According to DFT-r2SCAN, MoSSe (space group Pnma) has a formation energy from the elements of -0.44 eV atom⁻¹.
At the DFT-PBEsol level, intermetallic Sc$_{3}$Ti$_{3}$Ru$_{2}$Al$_{4}$ (space group I4/mmm, tetragonal) shows a formation energy from the elements of -0.48 eV atom⁻¹.
At the DFT-PBEsol level, Ta$_{3}$NbAs$_{2}$P$_{2}$ (space group Cm, monoclinic) shows a formation energy from the elements of -0.85 eV atom⁻¹.
At the DFT-r2SCAN level, intermetallic W$_{3}$MoRu$_{2}$ (space group Cmmm, orthorhombic) shows a formation energy from the elements of 0.19 eV atom⁻¹.
According to DFT-r2SCAN, intermetallic CrRu$_{5}$ (space group Cmmm, orthorhombic) has a formation energy from the elements of 0.17 eV atom⁻¹.
At the DFT-PBEsol level, Co$_{4}$Sb$_{4}$TeSe$_{3}$ (space group R3, rhombohedral) shows a formation energy from the elements of -0.33 eV atom⁻¹.
At the PET-OMAD-S (machine-learned potential) level, V$_{4}$TiC$_{4}$ (vanadium titanium carbide) (space group I4/m, tetragonal) shows a formation energy from the elements of -0.69 eV atom⁻¹.
According to SCAN, Na$_{2}$SrPbCl$_{6}$ (sodium strontium lead chloride) (space group R3, rhombohedral) (remark: doubtful: it includes the strain energy of another functional's geometry) has a formation energy from the elements of -2.06 eV atom⁻¹.
At the DFT-HSE06 level, AlIn3 (space group P63/mmc) shows a formation energy from the elements of 0.13 eV atom⁻¹.
At the DFT-r2SCAN level, Zn$_{3}$Sn$_{3}$Sb$_{4}$P$_{2}$ (space group Cm, monoclinic) shows a formation energy from the elements of -0.10 eV atom⁻¹.
At the PBEsol+D3(BJ) level, AgAlTe$_{2}$ (silver aluminum telluride) (space group Pmn2$_{1}$, orthorhombic) (remark: doubtful: it includes the strain energy of another functional's geometry) shows a formation energy from the elements of -0.09 eV atom⁻¹.
According to DFT-PBEsol, SrAg6F8 (space group R-3) has a formation energy from the elements of -1.45 eV atom⁻¹.
According to DFT (LDA), CuAuZnGeS4 (space group I-4) has a formation energy from the elements of -0.45 eV atom⁻¹.
According to r2SCAN+SOC, SrLi2PtPb (space group I4mm) has a formation energy from the elements of -0.51 eV atom⁻¹.
At the DFT-HSE06 level, ZrMoSe$_{3}$Te (space group P3m1, trigonal) (remark: doubtful: it includes the strain energy of another functional's geometry) shows a formation energy from the elements of -0.84 eV atom⁻¹.
At the DFT-PBEsol level, InAl$_{4}$N$_{4}$Sb (space group R3m, rhombohedral) shows a formation energy from the elements of -0.77 eV atom⁻¹.
According to PET-MAD-S 1.6 (machine-learned potential), intermetallic NbMoRuPt (space group Pmmm, orthorhombic) has a formation energy from the elements of -0.34 eV atom⁻¹.
According to PET-OMAD-S (machine-learned potential), Cd4MgTe5 (space group R-3m) has a formation energy from the elements of -0.37 eV atom⁻¹.
At the DFT-PBEsol level, BaSrCa2Ge2 (space group Pmn21) shows a formation energy from the elements of -0.63 eV atom⁻¹.
According to DFT-r2SCAN, intermetallic Pd$_{3}$PtSn$_{4}$ (space group Pm, monoclinic) has a formation energy from the elements of -0.52 eV atom⁻¹.
At the r2SCAN+D3(BJ) level, ZrVS$_{4}$ (zirconium vanadium sulfide) (space group Cm, monoclinic) shows a formation energy from the elements of -1.31 eV atom⁻¹.
At the DFT-HSE06 level, VAl2F4 (space group I4/mmm) shows a formation energy from the elements of -2.44 eV atom⁻¹.
At the DFT-r2SCAN level, Ba$_{8}$Ge$_{2}$AsP (space group I4/mmm, tetragonal) shows a formation energy from the elements of -0.84 eV atom⁻¹.
According to DFT (LDA), GeSn$_{5}$C$_{2}$ (space group P3m1, trigonal) has a formation energy from the elements of 0.66 eV atom⁻¹.